Computed values

formula, symmetry, case, functional, bulk modulus [GPa]
CaBeC, P63/mmc, -, r²SCAN, 109
Pd4Se, P-421c, -, r²SCAN, 149
Gd3Al2C2N2, R-3m, -, r²SCAN, 157
Hf2Nb2N3, R-3m, non-spin-polarized, r²SCAN, 260
Na5Hf2F13, C2/m, -, r²SCAN, 52
V2CH, P3m1, -, r²SCAN, 217
UFeCoSi2, P4/nmm, no spin, r²SCAN, 193
ScC6, R-3m, -, r²SCAN, 220
KNi2Te2, I4/mmm, -, r2SCAN+rVV10, 41
Zr9Be8Si4Te3, P-62m, -, r²SCAN, 123
Sc2B3C, Pmm2, -, r2SCAN+rVV10, 217
Li2HgSiO4, I-42m, -, r²SCAN, 89